corundum (Al2O3), Cl–O complex (Cl_O–O_i), ground-state structure at each charge state q by HSE06 (remark: not checked against measurements) => (+1/-1) charge transition level above the VBM at -1.5% hydrostatic volume change 3.822 eV, (+1/-1) charge transition level above the VBM at +1.5% hydrostatic volume change 3.818 eV, CTL (+1/-1) referenced to the valence band edge, -2% in-plane biaxial strain on (001) 3.759 eV, CTL (+1/-1) referenced to the valence band edge, +2% in-plane biaxial strain on (001) 3.646 eV, thermodynamic transition level (+1/-1) relative to the valence band maximum, uniaxial stress along [100] giving -1% strain, energetically preferred orientation 3.841 eV, thermodynamic transition level (+1/-1) relative to the valence band maximum, uniaxial stress along [100] giving +1% strain, energetically preferred orientation 3.826 eV
monoclinic InGaZnO4 (indium gallium zinc oxide) in P2/m, monoclinic, Hg incorporated on the Ga sublattice, cation-ordered structure, lowest-energy configuration for each charge state by HSE06 (remark: the supercell may bias an open shell's anisotropy; not checked against measurements) => (+1/0) charge transition level above the VBM at -1.5% hydrostatic volume change 0.413 eV, (+1/0) charge transition level above the VBM at +1.5% hydrostatic volume change 0.413 eV, CTL (+1/0) referenced to the valence band edge, -2% in-plane biaxial strain on (001) 0.453 eV, CTL (+1/0) referenced to the valence band edge, +2% in-plane biaxial strain on (001) 0.371 eV, ε(+1/0) − E_VBM under [100] uniaxial stress at -1% strain 0.402 eV, ε(+1/0) − E_VBM under [100] uniaxial stress at +1% strain 0.425 eV
monoclinic HfO2 in P21/c, Ti on Hf's site next to interstitial N, in its lowest form at each charge by HSE06 (remark: not checked against measurements) => (+1/-1) charge transition level above the VBM at -1.5% hydrostatic volume change 2.731 eV, (+1/-1) charge transition level above the VBM at +1.5% hydrostatic volume change 2.619 eV, CTL (+1/-1) referenced to the valence band edge, -2% in-plane biaxial strain on (001) 2.636 eV, CTL (+1/-1) referenced to the valence band edge, +2% in-plane biaxial strain on (001) 2.723 eV, ε(+1/-1) − E_VBM under [100] uniaxial stress at -1% strain 2.712 eV, ε(+1/-1) − E_VBM under [100] uniaxial stress at +1% strain 2.621 eV
diamond cubic Si in Fd-3m, cubic, As at an interstitial site, ground-state structure at each charge state q by HSE06 => (+1/0) charge transition level above the VBM at -1.5% hydrostatic volume change 0.348 eV, (+1/0) charge transition level above the VBM at +1.5% hydrostatic volume change 0.414 eV, (+1/0) transition level above the valence band maximum under +2% biaxial (001) in-plane strain, for the lowest-energy orientation 0.405 eV, thermodynamic transition level (+1/0) relative to the valence band maximum, uniaxial stress along [110] giving -1% strain, energetically preferred orientation 0.271 eV, thermodynamic transition level (+1/0) relative to the valence band maximum, uniaxial stress along [110] giving +1% strain, energetically preferred orientation 0.326 eV
sinoite (N2OSi2), Ti incorporated on the Si sublattice, ground-state structure at each charge state q by HSE06 (remark: the supercell may bias an open shell's anisotropy; not checked against measurements) => (0/-1) charge transition level above the VBM at -1.5% hydrostatic volume change 4.363 eV, (0/-1) charge transition level above the VBM at +1.5% hydrostatic volume change 4.240 eV, CTL (0/-1) referenced to the valence band edge, -2% in-plane biaxial strain on (001) 4.479 eV, CTL (0/-1) referenced to the valence band edge, +2% in-plane biaxial strain on (001) 4.138 eV, ε(0/-1) − E_VBM under [100] uniaxial stress at -1% strain 4.355 eV, ε(0/-1) − E_VBM under [100] uniaxial stress at +1% strain 4.241 eV
HfZrO4 in Pc, Sb on Hf's site, an ordered alloy, in its lowest form at each charge by HSE06 (remark: not checked against measurements) => (+1/-1) charge transition level above the VBM at -1.5% hydrostatic volume change 3.353 eV, (+1/-1) charge transition level above the VBM at +1.5% hydrostatic volume change 3.195 eV, CTL (+1/-1) referenced to the valence band edge, -2% in-plane biaxial strain on (001) 3.449 eV, CTL (+1/-1) referenced to the valence band edge, +2% in-plane biaxial strain on (001) 3.166 eV, ε(+1/-1) − E_VBM under [100] uniaxial stress at -1% strain 3.249 eV, ε(+1/-1) − E_VBM under [100] uniaxial stress at +1% strain 3.283 eV
low quartz (O2Si), C incorporated on the O sublattice, ground-state structure at each charge state q by HSE06 (remark: the supercell may bias an open shell's anisotropy; not checked against measurements) => (0/-1) charge transition level above the VBM at -1.5% hydrostatic volume change 5.116 eV, (0/-1) charge transition level above the VBM at +1.5% hydrostatic volume change 5.133 eV, CTL (0/-1) referenced to the valence band edge, -2% in-plane biaxial strain on (001) 5.121 eV, CTL (0/-1) referenced to the valence band edge, +2% in-plane biaxial strain on (001) 5.115 eV, thermodynamic transition level (0/-1) relative to the valence band maximum, uniaxial stress along [100] giving -1% strain, energetically preferred orientation 5.126 eV, thermodynamic transition level (0/-1) relative to the valence band maximum, uniaxial stress along [100] giving +1% strain, energetically preferred orientation 5.125 eV
wurtzite AlN in P6_3mc, hexagonal, S incorporated on the N sublattice, ground-state structure at each charge state q by HSE06 (remark: not checked against measurements) => (+1/0) charge transition level above the VBM at -1.5% hydrostatic volume change 5.330 eV, (+1/0) charge transition level above the VBM at +1.5% hydrostatic volume change 5.236 eV, CTL (+1/0) referenced to the valence band edge, -2% in-plane biaxial strain on (001) 5.445 eV, CTL (+1/0) referenced to the valence band edge, +2% in-plane biaxial strain on (001) 5.084 eV, thermodynamic transition level (+1/0) relative to the valence band maximum, uniaxial stress along [100] giving -1% strain, energetically preferred orientation 5.310 eV, thermodynamic transition level (+1/0) relative to the valence band maximum, uniaxial stress along [100] giving +1% strain, energetically preferred orientation 5.244 eV
rutile GeO2 in P4_2/mnm, tetragonal, vacancy–vacancy complex (V_O–V_O), ground-state structure at each charge state q by HSE06 (remark: the supercell may bias an open shell's anisotropy; a charge isn't stable at this strain; not checked against measurements) => (+2/+1) charge transition level above the VBM at -1.5% hydrostatic volume change 3.071 eV, CTL (+2/+1) referenced to the valence band edge, -2% in-plane biaxial strain on (001) 3.053 eV, ε(+2/+1) − E_VBM under [100] uniaxial stress at -1% strain 3.048 eV
monoclinic O2Zr in P2_1/c, monoclinic, Fe incorporated on the Zr sublattice, ground-state structure at each charge state q by HSE06 (remark: the spin is unsure; the supercell may bias an open shell's anisotropy; not checked against measurements) => (0/-1) charge transition level above the VBM at -1.5% hydrostatic volume change 0.819 eV, (0/-1) charge transition level above the VBM at +1.5% hydrostatic volume change 0.796 eV, CTL (0/-1) referenced to the valence band edge, -2% in-plane biaxial strain on (001) 1.021 eV, CTL (0/-1) referenced to the valence band edge, +2% in-plane biaxial strain on (001) 0.701 eV, ε(0/-1) − E_VBM under [100] uniaxial stress at -1% strain 0.837 eV, ε(0/-1) − E_VBM under [100] uniaxial stress at +1% strain 0.762 eV
4H-CSi, C–F complex (C_Si–F_C), ground-state structure at each charge state q by HSE06 (remark: not checked against measurements) => (+2/+1) charge transition level above the VBM at -1.5% hydrostatic volume change 1.726 eV, (+2/+1) charge transition level above the VBM at +1.5% hydrostatic volume change 1.684 eV, CTL (+2/+1) referenced to the valence band edge, +2% in-plane biaxial strain on (001) 1.482 eV, thermodynamic transition level (+2/+1) relative to the valence band maximum, uniaxial stress along [100] giving -1% strain, energetically preferred orientation 1.701 eV, thermodynamic transition level (+2/+1) relative to the valence band maximum, uniaxial stress along [100] giving +1% strain, energetically preferred orientation 1.674 eV
sphalerite-type CdTe, H at an interstitial site, ground-state structure at each charge state q by HSE06 (remark: not checked against measurements) => (+1/-1) charge transition level above the VBM at -1.5% hydrostatic volume change 1.307 eV, (+1/-1) charge transition level above the VBM at +1.5% hydrostatic volume change 1.389 eV, (+1/-1) transition level above the valence band maximum under -2% biaxial (001) in-plane strain, for the lowest-energy orientation 1.256 eV, (+1/-1) transition level above the valence band maximum under +2% biaxial (001) in-plane strain, for the lowest-energy orientation 1.299 eV, thermodynamic transition level (+1/-1) relative to the valence band maximum, uniaxial stress along [110] giving -1% strain, energetically preferred orientation 1.294 eV, thermodynamic transition level (+1/-1) relative to the valence band maximum, uniaxial stress along [110] giving +1% strain, energetically preferred orientation 1.334 eV
zinc-blende GeSi, vanadium at an interstitial site, ordered alloy, ground-state structure in each charge state by HSE06 (remark: the spin is unsure; not checked against measurements) => (+2/+1) charge transition level above the VBM at -1.5% hydrostatic volume change 0.409 eV, (+2/+1) charge transition level above the VBM at +1.5% hydrostatic volume change 0.423 eV, (+2/+1) transition level above the valence band maximum under -2% biaxial (001) in-plane strain, for the lowest-energy orientation 0.270 eV, (+2/+1) transition level above the valence band maximum under +2% biaxial (001) in-plane strain, for the lowest-energy orientation 0.227 eV, thermodynamic transition level (+2/+1) relative to the valence band maximum, uniaxial stress along [110] giving -1% strain, energetically preferred orientation 0.337 eV, thermodynamic transition level (+2/+1) relative to the valence band maximum, uniaxial stress along [110] giving +1% strain, energetically preferred orientation 0.371 eV
zinc-blende GaP in F-43m, cubic, H at an interstitial site, ground-state structure at each charge state q by HSE06 (remark: not checked against measurements) => (+1/-1) charge transition level above the VBM at -1.5% hydrostatic volume change 1.272 eV, (+1/-1) charge transition level above the VBM at +1.5% hydrostatic volume change 1.349 eV, (+1/-1) transition level above the valence band maximum under +2% biaxial (001) in-plane strain, for the lowest-energy orientation 1.240 eV, thermodynamic transition level (+1/-1) relative to the valence band maximum, uniaxial stress along [110] giving -1% strain, energetically preferred orientation 1.241 eV, thermodynamic transition level (+1/-1) relative to the valence band maximum, uniaxial stress along [110] giving +1% strain, energetically preferred orientation 1.299 eV
cubic O3Sc2, O-site vacancy, ground-state structure at each charge state q by HSE06 (remark: the supercell may bias an open shell's anisotropy; not checked against measurements) => (+1/0) charge transition level above the VBM at -1.5% hydrostatic volume change 4.215 eV, (+1/0) charge transition level above the VBM at +1.5% hydrostatic volume change 4.232 eV, (+1/0) transition level above the valence band maximum under -2% biaxial (001) in-plane strain, for the lowest-energy orientation 4.132 eV, (+1/0) transition level above the valence band maximum under +2% biaxial (001) in-plane strain, for the lowest-energy orientation 4.146 eV, thermodynamic transition level (+1/0) relative to the valence band maximum, uniaxial stress along [110] giving -1% strain, energetically preferred orientation 4.218 eV, thermodynamic transition level (+1/0) relative to the valence band maximum, uniaxial stress along [110] giving +1% strain, energetically preferred orientation 4.218 eV
C-type O3Y2, O–O complex (O_i–O_i), ground-state structure at each charge state q by HSE06 (remark: not checked against measurements) => (0/-2) charge transition level above the VBM at -1.5% hydrostatic volume change 1.948 eV, (0/-2) charge transition level above the VBM at +1.5% hydrostatic volume change 1.898 eV, (0/-2) transition level above the valence band maximum under -2% biaxial (001) in-plane strain, for the lowest-energy orientation 1.924 eV, (0/-2) transition level above the valence band maximum under +2% biaxial (001) in-plane strain, for the lowest-energy orientation 1.843 eV, thermodynamic transition level (0/-2) relative to the valence band maximum, uniaxial stress along [110] giving -1% strain, energetically preferred orientation 1.935 eV, thermodynamic transition level (0/-2) relative to the valence band maximum, uniaxial stress along [110] giving +1% strain, energetically preferred orientation 1.915 eV
wurtzite GaN in P63mc, interstitial W, in its lowest form at each charge by HSE06 (remark: not checked against measurements) => (+4/+3) charge transition level above the VBM at -1.5% hydrostatic volume change 1.002 eV, (+4/+3) charge transition level above the VBM at +1.5% hydrostatic volume change 1.034 eV, CTL (+4/+3) referenced to the valence band edge, +2% in-plane biaxial strain on (001) 1.097 eV, thermodynamic transition level (+4/+3) relative to the valence band maximum, uniaxial stress along [100] giving -1% strain, energetically preferred orientation 0.952 eV, thermodynamic transition level (+4/+3) relative to the valence band maximum, uniaxial stress along [100] giving +1% strain, energetically preferred orientation 1.014 eV
tetragonal HfO4Si in I4_1/amd, tetragonal, F–H complex (F_O–H_i), ground-state structure at each charge state q by HSE06 (remark: the pair may not be bound; not checked against measurements) => (+2/0) charge transition level above the VBM at -1.5% hydrostatic volume change 3.934 eV, (+2/0) charge transition level above the VBM at +1.5% hydrostatic volume change 3.961 eV, CTL (+2/0) referenced to the valence band edge, -2% in-plane biaxial strain on (001) 3.894 eV, CTL (+2/0) referenced to the valence band edge, +2% in-plane biaxial strain on (001) 3.988 eV, thermodynamic transition level (+2/0) relative to the valence band maximum, uniaxial stress along [100] giving -1% strain, energetically preferred orientation 3.935 eV, thermodynamic transition level (+2/0) relative to the valence band maximum, uniaxial stress along [100] giving +1% strain, energetically preferred orientation 3.958 eV
cubic AsB in F-43m, cubic, vacancy–H complex (V_B–H_i), ground-state structure at each charge state q by HSE06 (remark: not checked against measurements) => (0/-1) charge transition level above the VBM at -1.5% hydrostatic volume change 0.625 eV, (0/-1) charge transition level above the VBM at +1.5% hydrostatic volume change 0.674 eV, (0/-1) transition level above the valence band maximum under -2% biaxial (001) in-plane strain, for the lowest-energy orientation 0.388 eV, thermodynamic transition level (0/-1) relative to the valence band maximum, uniaxial stress along [110] giving -1% strain, energetically preferred orientation 0.532 eV, thermodynamic transition level (0/-1) relative to the valence band maximum, uniaxial stress along [110] giving +1% strain, energetically preferred orientation 0.622 eV
hexagonal La2O3 in P-3m1, N on O's site, in its lowest form at each charge by HSE06 (remark: the supercell may bias an open shell's anisotropy; its two charges lie on unlike sites or axes; not checked against measurements) => (0/-1) charge transition level above the VBM at -1.5% hydrostatic volume change 2.313 eV, (0/-1) charge transition level above the VBM at +1.5% hydrostatic volume change 2.316 eV, CTL (0/-1) referenced to the valence band edge, -2% in-plane biaxial strain on (001) 2.347 eV, CTL (0/-1) referenced to the valence band edge, +2% in-plane biaxial strain on (001) 2.170 eV, ε(0/-1) − E_VBM under [100] uniaxial stress at -1% strain 2.287 eV, ε(0/-1) − E_VBM under [100] uniaxial stress at +1% strain 2.294 eV
beta-N4Si3, Bi incorporated on the Si sublattice, ground-state structure at each charge state q by HSE06 (remark: not checked against measurements) => (+1/-1) charge transition level above the VBM at -1.5% hydrostatic volume change 1.943 eV, (+1/-1) charge transition level above the VBM at +1.5% hydrostatic volume change 2.005 eV, CTL (+1/-1) referenced to the valence band edge, -2% in-plane biaxial strain on (001) 2.016 eV, CTL (+1/-1) referenced to the valence band edge, +2% in-plane biaxial strain on (001) 1.895 eV, thermodynamic transition level (+1/-1) relative to the valence band maximum, uniaxial stress along [100] giving -1% strain, energetically preferred orientation 1.918 eV, thermodynamic transition level (+1/-1) relative to the valence band maximum, uniaxial stress along [100] giving +1% strain, energetically preferred orientation 1.897 eV
β-Ga2O3 in C2/m, Cr on Ga's site, in its lowest form at each charge by HSE06 (remark: the supercell may bias an open shell's anisotropy; its two charges lie on unlike sites or axes; not checked against measurements) => (+2/+1) charge transition level above the VBM at -1.5% hydrostatic volume change 0.835 eV, (+2/+1) charge transition level above the VBM at +1.5% hydrostatic volume change 0.964 eV, CTL (+2/+1) referenced to the valence band edge, -2% in-plane biaxial strain on (001) 0.790 eV, CTL (+2/+1) referenced to the valence band edge, +2% in-plane biaxial strain on (001) 0.947 eV, ε(+2/+1) − E_VBM under [100] uniaxial stress at -1% strain 0.875 eV, ε(+2/+1) − E_VBM under [100] uniaxial stress at +1% strain 0.924 eV
bixbyite In2O3, Se incorporated on the O sublattice, ground-state structure at each charge state q by HSE06 (remark: not checked against measurements) => (+2/0) charge transition level above the VBM at -1.5% hydrostatic volume change 1.689 eV, (+2/0) charge transition level above the VBM at +1.5% hydrostatic volume change 1.692 eV, (+2/0) transition level above the valence band maximum under -2% biaxial (001) in-plane strain, for the lowest-energy orientation 1.757 eV, (+2/0) transition level above the valence band maximum under +2% biaxial (001) in-plane strain, for the lowest-energy orientation 1.715 eV, thermodynamic transition level (+2/0) relative to the valence band maximum, uniaxial stress along [110] giving -1% strain, energetically preferred orientation 1.697 eV, thermodynamic transition level (+2/0) relative to the valence band maximum, uniaxial stress along [110] giving +1% strain, energetically preferred orientation 1.682 eV
C in Fd-3m, interstitial C, in its lowest form at each charge by HSE06 (remark: the spin is unsure) => (+1/0) charge transition level above the VBM at -1.5% hydrostatic volume change 1.100 eV, (+1/0) charge transition level above the VBM at +1.5% hydrostatic volume change 1.081 eV, (+1/0) transition level above the valence band maximum under -2% biaxial (001) in-plane strain, for the lowest-energy orientation 0.865 eV, (+1/0) transition level above the valence band maximum under +2% biaxial (001) in-plane strain, for the lowest-energy orientation 0.907 eV, thermodynamic transition level (+1/0) relative to the valence band maximum, uniaxial stress along [110] giving -1% strain, energetically preferred orientation 1.020 eV, thermodynamic transition level (+1/0) relative to the valence band maximum, uniaxial stress along [110] giving +1% strain, energetically preferred orientation 1.056 eV